Calculated properties

At the HSE06-D3(BJ)//r2SCAN+rVV10 with a CCSD(T) cluster correction level, the reaction O-GeCl3* + NH3 → O-GeCl2(NH2)* + HCl (co-reactant's ligand exchange; following O-H* + GeCl4 → O-GeCl3* + HCl; the grafted Ge is bonded to one O of the surface) on α-cristobalite SiO2(101) at a hydroxyl coverage of 4.9 nm⁻² (one OH per silanol Si) (1.63 nm² supercell) (remark: not checked against measurements) shows an adsorption energy before reaction (negative if bound) of -0.72 eV, a reaction energy (from the separated reactants to the separated products) of 0.16 eV, a reaction energy (from the separated reactants to the adsorbed products, before desorption) of -0.25 eV and a desorption energy of the gaseous product of 0.40 eV.